Simulation summary

Compound; Space group; Theory; Remark; Highest zone-center phonon frequency [cm⁻¹]
magnesium copper phosphide (MgCuP); Pnma; DFT (PBEsol); without LO-TO splitting; 337